* rearranged configuration of clean monoclinic ZrO₂(001) after HBr adsorption at 5.6 molecules/nm², 1.07 nm^2 surface supercell: r2SCAN+rVV10 (remark: a rebuilt layer, which a real surface needn't reach) mean Bader charge before modification of surface O bonded to 1 H of the added atoms -1.24 e, post-modification mean Bader charge of surface O bound to 1 added H -1.31 e, average backbond length to Zr before the modification for surface O bound to 1 of the added H (intact backbonds only) 1.968 Å, ⟨d(O–Zr)⟩ of the intact back bonds after modification for surface O bonded to 1 of the added H atoms 2.107 Å
* hexagonal La₂O₃(0001), originally bare, with an adsorbed HF density of 7.5 nm⁻², 1.20 nm^2 surface supercell: r2SCAN+rVV10 (remark: a rebuilt layer, which a real surface needn't reach) mean Bader charge before modification of surface La bonded to 1 F of the added atoms 2.09 e, post-modification mean Bader charge of surface La bound to 1 added F 2.18 e, average backbond length to O before the modification for surface La bound to 1 of the added F (intact backbonds only) 2.519 Å, ⟨d(La–O)⟩ of the intact back bonds after modification for surface La bonded to 1 of the added F atoms 2.498 Å
* β-Si₃N₄(101̄0) terminated by 4.5 NH₂ and 4.5 NH per nm², after substitution of 0.8 NH₂ per nm² by Br, 1.32 nm^2 surface supercell: r2SCAN+rVV10 mean Bader charge before modification of surface Si bonded to 1 Br of the added atoms 3.21 e, post-modification mean Bader charge of surface Si bound to 1 added Br 3.11 e, average backbond length to N before the modification for surface Si bound to 1 of the added Br (intact backbonds only) 1.733 Å, ⟨d(Si–N)⟩ of the intact back bonds after modification for surface Si bonded to 1 of the added Br atoms 1.715 Å
* GaN(101̄0) with one OH on each top Ga and one H on each top N, after adsorption of 8.1 HCl per nm², 0.99 nm^2 surface supercell: r2SCAN+rVV10 (remark: a rebuilt layer, which a real surface needn't reach) mean Bader charge before modification of surface O bonded to 1 H of the added atoms -1.26 e, post-modification mean Bader charge of surface O bound to 1 added H -1.24 e
* Pd(111) surface carrying 11.4 adsorbed fluorine atoms per nm², with no termination before adsorption, 0.79 nm^2 surface supercell: r2SCAN+rVV10 (remark: a rebuilt layer, which a real surface needn't reach; its electronic state is in doubt; r2SCAN+rVV10's magnetism here may be an artefact) average Bader charge before modification on lifted surface Pd bonded to 4 added F -0.04 e, mean Bader charge after the modification, lifted surface Pd bonded to 4 F of the added atoms 1.15 e, avg. d(Pd–Pd) of intact backbonds before modification (lifted surface Pd bound to 4 added F) 2.751 Å, post-modification mean bond distance of intact back bonds to Pd for lifted surface Pd coordinated by 4 added F 3.017 Å
* diamond(111), with one H on each top C atom, after adsorbing 1.1 O per nm², 0.88 nm^2 surface supercell: r2SCAN+rVV10 mean Bader charge before modification of surface C bonded to 1 O of the added atoms 0.02 e, post-modification mean Bader charge of surface C bound to 1 added O 0.48 e, average initial length of the C–C back bonds left unbroken by the modification, for surface C atoms that bond to 1 added O 1.532 Å, average length of the unbroken C–C back bonds after surface modification, for surface C atoms with 1 added O attached 1.539 Å
* O-modified Ir(111) (0.25 ML O in fcc threefold hollows, 2×2) with 7.9 F per nm² adsorbed, 1.02 nm^2 surface supercell: r2SCAN+rVV10 (remark: a rebuilt layer, which a real surface needn't reach) mean Bader charge before modification of surface Ir bonded to 1 F of the added atoms 0.09 e, post-modification mean Bader charge of surface Ir bound to 1 added F 0.42 e, average initial length of the Ir–Ir back bonds left unbroken by the modification, for surface Ir atoms that bond to 1 added F 2.712 Å, average length of the unbroken Ir–Ir back bonds after surface modification, for surface Ir atoms with 1 added F attached 2.698 Å
* Au(111) surface carrying 6.9 adsorbed chlorine atoms per nm², with no termination before adsorption, 0.87 nm^2 surface supercell: r2SCAN+rVV10 (remark: a rebuilt layer, which a real surface needn't reach) average Bader charge before modification on lifted surface Au bonded to 2 added Cl -0.04 e, mean Bader charge after the modification, lifted surface Au bonded to 2 Cl of the added atoms 0.40 e, avg. d(Au–Au) of intact backbonds before modification (lifted surface Au bound to 2 added Cl) 2.899 Å, post-modification mean bond distance of intact back bonds to Au for lifted surface Au coordinated by 2 added Cl 3.013 Å